Compound & Symmetry & Case & Method & Remark & Result \\
\hline
HfZr3Sb2P2 & P3m1 & - & rev-vdW-DF2 & - & density of states within about 0.4 eV of the Fermi level 0.307 states/eV per atom \\
RbScO2 & I-42d & (110) facet, slab thickness = 10.5 Å & DFT-HSE06 & - & computed band gap 3.95 eV \\
CdZn5SeTe5 & P3m1 & neutral Cu interstitial (Cu_i), 36 atoms/cell & DFT-r2SCAN & - & largest shift of a host atom 0.206 Å \\
CaAl2O4 & P21/m & Hg substituting for Al (site 2 of 2), 1 in 16 & DFT (LDA) & doubtful: it includes the strain energy of another functional's geometry & substitution energy 10.95 eV \\
CaLaNi4Ge2 & P-6m2 & - & DFT (LDA) & - & density of states within about 0.2 eV of the Fermi level 0.639 states/eV per atom \\
LiMgRh2Zn2 & P1 & - & DFT-r2SCAN & - & volume 13.8 Å³/atom \\
MgZn6Ga2 & Immm & (010) facet, slab thickness = 7.4 Å & r²SCAN+D3(BJ) & - & surface energy 1.05 J/m2 \\
Sr2CdO3 & Immm & neutral Cd-on-Sr antisite defect (Cd_Sr), supercell size: 30 atoms, reference: pure elements & r²SCAN+D4 & - & defect formation energy 3.50 eV \\
VNi2Ga & P4/mmm & - & PET-OMat-S (machine-learned potential) & - & elastic constant C44 111.6 GPa; Poisson's ratio (Hill average) 0.314; longitudinal speed of sound in a polycrystal 5.771 km/s; transverse speed of sound in a polycrystal 3.005 km/s; elastic Debye temperature 436.1 K \\
Hf5Bi4 & I4/m & - & DFT-r2SCAN & - & computed band gap 0.00 eV \\
TaNb4CN4 & I4mm & neutral Nb vacancy (site 1 of 4), 50-atom cell, from the pure elements & DFT-r2SCAN & - & defect formation energy 0.98 eV \\
YSc4InN6 & P-3m1 & neutral Sc vacancy (V_Sc) (site 2 of 2), 36 atoms/cell & r²SCAN+D3(BJ)-ATM & doubtful: the moment doesn't fit the electron count, so bands are partly filled on this k-mesh & computed widest gap near the Fermi level 1.071 eV; computed gap between filled and empty levels 0.000 eV \\
NiB2SiO6 & R-3 & Bi-on-Ni substitution (Bi_Ni), 1 of 7 replaced & r²SCANh & - & computed widest gap near the Fermi level 4.312 eV; computed gap between filled and empty levels 0.000 eV; net spin moment of the cell 11 μB; largest spin moment on one atom 1.655 μB \\
La3RhIn3Sn2 & P31m & - & DFT-r2SCAN & - & density of states within about 0.4 eV of the Fermi level 0.424 states/eV per atom \\
InCrO2 & R-3m & - & N12-SX & - & computed gap between filled and empty levels 0.016 eV; largest spin moment on one atom 2.780 μB \\
NdFe2Si2 & I4/mmm & (101) facet, slab thickness = 7.3 Å & DFT-PBEsol & - & net moment 0.99 μB/atom \\
Nb2CuC MAX phase & - & (11-20) facet, slab thickness = 4.7 Å & DFT-HSE06 & doubtful: it includes the strain energy of another functional's geometry & surface energy 2.46 J/m2 \\
MgZr9In2 & P4/mmm & Al-on-Mg substitution (Al_Mg), 1 of 4 replaced & DFT-HSE06 & - & density of states within about 0.4 eV of the Fermi level 0.710 states/eV per atom \\
Ba2ZnAsSb & P2_1/m & (010) facet, slab thickness = 11.5 Å & vdW-DF3-opt2 & - & computed band gap 0.68 eV \\
Ca6SeTe5 & C2/m & Bi-on-Te substitution (Bi_Te) (site 1 of 3), 1 of 20 replaced & r²SCAN+D3(BJ) & doubtful: it includes the strain energy of another functional's geometry & substitution energy 2.92 eV \\
2H-NbSe2 & P63/mmc & Sb substituting for Se, 1 in 36 & rVV10 & - & substitution energy 1.72 eV \\
HfZr2TaN4 & P3m1 & neutral Hf vacancy, 32-atom cell & optB88-vdW & - & density of states within about 0.4 eV of the Fermi level 0.249 states/eV per atom \\
MgLa2FeO6 & R-3 & neutral O vacancy (V_O), 40 atoms/cell & DFT-PBEsol & - & density of states within about 0.4 eV of the Fermi level 0.392 states/eV per atom; spin polarisation near the Fermi level -99.45 %; net spin moment of the cell 8 μB; largest spin moment on one atom 2.365 μB \\
Ga2BiSbO8 & Cmmm & neutral Bi vacancy (V_Bi), 48 atoms/cell & DFT-r2SCAN & - & mean outward shift of the defect site's first shell of neighbours 0.063 Å; largest shift of a host atom 0.091 Å \\
BaTa2O6 & P-31m & - & TM & - & volume 15.6 Å³/atom \\
HfZr2TiO8 & Imm2 & (100) facet, slab thickness = 10.1 Å & DFT-HSE06 & doubtful: a label or description may not fit the structure that was computed & computed smallest direct gap 3.345 eV \\
Ga3AlSe4 & P3m1 & In substituting for Al (site 2 of 2), 25% In & HSE06+D3 & - & computed widest gap near the Fermi level 1.644 eV; computed gap between filled and empty levels 1.644 eV \\
CaMg2Cu2 & I4/mmm & neutral Ca-on-Mg antisite defect (Ca_Mg), 25 atoms/cell & DFT-r2SCAN & - & density of states within about 0.4 eV of the Fermi level 0.453 states/eV per atom \\
La3ZnIn2 & P4/mmm & (110) facet, slab thickness = 5.3 Å & DFT-PBEsol & - & work function 2.96 eV \\
MgIr2O6 & P4_2/mnm & (001) facet, slab thickness = 18.5 Å & DFT (LDA) & doubtful: it includes the strain energy of another functional's geometry & surface energy 3.02 J/m2 \\
UAs2 & P4/nmm & (100) facet, slab thickness = 3.9 Å & DFT (LDA) & - & net moment 0.00 μB/atom \\
Rb2Te5 & C2/m & - & DFT-HSE06 & - & computed widest gap near the Fermi level 0.981 eV; computed gap between filled and empty levels 0.981 eV \\